At the GW (G0W0 from r²SCAN) level, ReAg₂Cl₆ [Fm-3m, cubic] shows an E_onset (α = 10 μm⁻¹) of 4.062 eV, a R(589 nm) of 12.73 %, a 589 nm refractive index of 2.109, an absorption index k at 589 nm of 0.000, a 193 nm refractive index of 2.285 and an absorption index k at 193 nm of 0.444. According to PBEsol+DMFT, TiTa₅Si₈ [Amm2, orthorhombic] has a largest screened d-shell local moment in the paramagnetic phase of 0.128 Bohr magnetons, a maximum equal-time d-shell moment of 1.618 Bohr magnetons and a quasiparticle mass enhancement 1/Z of 1.033. At the EAM (force field) level, Ag₄Ni₅ [I4/mmm, tetragonal] shows a minimum optical phonon frequency ω_min at the Γ point (imaginary modes negative) of 58.67 cm^-1. According to r²SCAN, ordered Cu₂Sn₀.₅Ge₀.₅Te₃ [Cm, monoclinic] (-0.5% strain applied along the [010] axis) has an average volume per atom of 27.7 A^3/atom. According to LDA, ordered Sr₀.₅Ca₁.₅IrAgN [Fmmm, orthorhombic] has a density of states within about 0.4 eV of the Fermi energy of 0.382 states/eV per atom. At the HSE level, TlGaF6 [R-3] shows an average volume per atom of 14.3 A^3/atom. According to HSE06+BSE, Xe [Fm-3m] has an E_B of the lowest-lying direct exciton of 1.526 eV, a lowest bright exciton energy of 5.857 eV and a n(589 nm) with excitonic effects of 1.597. Experimentally, Xe (solid, Fm-3m) has an exciton binding energy of 1 eV (Γ(3/2) exciton series, VUV absorption exciton series) and a refractive index of 1.443 (at 546.1 nm, solid at the triple point). At the DSH level, C₆H₈B₂Te₄ [P-1, triclinic] shows a calculated min. direct gap of 3.276 eV. At the GGA-PBEsol level, beta-U₂N₃ shows a length of lattice vector a of 3.659 angstrom, a lattice constant c of 5.668 angstrom, a density of 13.09 g/cm3 and a mean nearest-neighbor separation of 2.275 angstrom. Measurements on it find a = 3.69, c = 5.83 Å (hexagonal) and a density of 12.24 g/cm³ (β, hexagonal, theoretical density). According to MGGAC, ordered In₀.₈Al₀.₂P₀.₈Sb₀.₂ [Imm2, orthorhombic] (4 GPa) has a median energy of optical excitations of 5.011 eV. At the r²SCAN level, TaN [P6₃/mmc, hexagonal] (using the HfN cell parameters) (remark: doubtful) shows a mean carrier speed at the Fermi energy of 5.116 10⁵ m/s. At the SevenNet-0 (machine-learned potential) level, InBPSb [P3m1, trigonal] shows a minimum optical phonon frequency ω_min at the Γ point (imaginary modes negative) of 58.18 cm^-1.